{"formula": "HCOO adsorbed on Ir(211) with a precoverage of 9.1 CO nm⁻²", "case": "lateral cell area: 1.09 nm²", "xc": "rev-vdW-DF2", "net atoms-in-molecules (AIM) charge of the adsorbate [e]": -0.47, "work function change upon adsorption, ΔΦ [eV]": -0.19, "top harmonic vibrational frequency of the adsorbed species [cm⁻¹]": 2971}
{"formula": "adsorbed SiH2Cl2 on the Si-terminated (110) surface of Mo3Si at a preadsorbed Si coverage of 8.9 atoms nm⁻²", "case": "lateral cell area: 1.35 nm²", "xc": "rev-vdW-DF2", "net atoms-in-molecules (AIM) charge of the adsorbate [e]": -0.04, "work function change upon adsorption, ΔΦ [eV]": -0.05, "top harmonic vibrational frequency of the adsorbed species [cm⁻¹]": 2211}
{"formula": "CH3CHCHCH2 adsorbed on the Rh(100) surface", "xc": "rev-vdW-DF2", "net atoms-in-molecules (AIM) charge of the adsorbate [e]": -0.07, "ΔΦ_ads at an area of 1.16 nm² per adsorbate [eV]": -0.66, "top harmonic vibrational frequency of the adsorbed species [cm⁻¹]": 3042}
{"formula": "CH3CH(CH3)OH on Ru(0001) with 11.8 preadsorbed F atoms per nm²", "case": "lateral cell area: 1.02 nm²", "xc": "rev-vdW-DF2", "net atoms-in-molecules (AIM) charge of the adsorbate [e]": 0.26, "work function change upon adsorption, ΔΦ [eV]": -0.91, "top harmonic vibrational frequency of the adsorbed species [cm⁻¹]": 3079}
{"formula": "Al(CH3)2Cl adsorbed on Al-terminated RuAl(100) precovered with 16.7 O per nm²", "case": "1.07 nm² cell", "xc": "rev-vdW-DF2", "remark": "the surface itself rearranges; the layer rearranges into a lower form than its reference; it may split as it lands; the layer has a lower arrangement that the search missed", "net atoms-in-molecules (AIM) charge of the adsorbate [e]": 0.05, "work function change upon adsorption, ΔΦ [eV]": 0.00, "top harmonic vibrational frequency of the adsorbed species [cm⁻¹]": 3004}
{"formula": "Si2H6 on Si-terminated tetragonal WSi2(112) with 16.9 preadsorbed F atoms per nm²", "case": "lateral cell area: 1.24 nm²", "xc": "rev-vdW-DF2", "remark": "the surface itself rearranges; the layer rearranges into a lower form than its reference; the layer has a lower arrangement that the search missed; may include a further rebuilding of the surface", "net atoms-in-molecules (AIM) charge of the adsorbate [e]": 0.05, "work function change upon adsorption, ΔΦ [eV]": -0.12, "top harmonic vibrational frequency of the adsorbed species [cm⁻¹]": 2172}
{"formula": "CH3CHOH adsorbed on Mo(110) precovered with 1.1 PhMe per nm²", "case": "lateral cell area: 1.75 nm²", "xc": "rev-vdW-DF2", "net atoms-in-molecules (AIM) charge of the adsorbate [e]": -0.54, "work function change upon adsorption, ΔΦ [eV]": -0.21, "top harmonic vibrational frequency of the adsorbed species [cm⁻¹]": 3467}
{"formula": "atomic Al adsorbed on Al-terminated NiAl(100)", "xc": "rev-vdW-DF2", "net atoms-in-molecules (AIM) charge of the adsorbate [e]": -0.06, "ΔΦ_ads at an area of 1.0 nm² per adsorbate [eV]": 0.05, "top harmonic vibrational frequency of the adsorbed species [cm⁻¹]": 237}
{"formula": "adsorbed CH3CCHCCH3 on θ-CuAl2(101) with mixed Al/Cu termination", "xc": "rev-vdW-DF2", "remark": "the surface itself rearranges", "net atoms-in-molecules (AIM) charge of the adsorbate [e]": -1.88, "ΔΦ_ads at an area of 1.41 nm² per adsorbate [eV]": -0.27, "top harmonic vibrational frequency of the adsorbed species [cm⁻¹]": 2970}
{"formula": "SiHCl2 adsorbed on Ni-terminated δ-Ni2Si(100) (axes b < a < c) precovered with 2.9 PF3 per nm²", "case": "1.05 nm² cell", "xc": "rev-vdW-DF2", "remark": "the layer rearranges into a higher form than its reference, and a lower one may exist", "net atoms-in-molecules (AIM) charge of the adsorbate [e]": 0.01, "work function change upon adsorption, ΔΦ [eV]": 0.01, "top harmonic vibrational frequency of the adsorbed species [cm⁻¹]": 1585}
{"formula": "RuCp2 adsorbed on hydroxylated monoclinic ZrO2(-111), with 2.3 terminal OH, 2.3 bridging OH and 2.3 H2O per nm²", "case": "coverage 0.75 × 10¹⁴ cm⁻², molecular state", "xc": "r2SCAN+rVV10", "net QTAIM charge of the adsorbate [e]": 0.05, "vacuum energy level shift on adsorption [eV]": -0.66}
{"formula": "CH2/RhSi(011) (MnP-type, b < a < c setting, Si-terminated) with 15.2 Si/nm² preadsorbed", "case": "lateral cell area: 1.58 nm²", "xc": "rev-vdW-DF2", "remark": "an adsorbed state may be short-lived", "net atoms-in-molecules (AIM) charge of the adsorbate [e]": -1.21, "work function change upon adsorption, ΔΦ [eV]": -0.15, "top harmonic vibrational frequency of the adsorbed species [cm⁻¹]": 3008}
{"formula": "SiH2(NHtBu)2 adsorbed on bare GaAs(110)", "case": "coverage 0.55 per nm², intact", "xc": "r2SCAN+rVV10", "net QTAIM charge of the adsorbate [e]": 0.05, "vacuum energy level shift on adsorption [eV]": -0.77}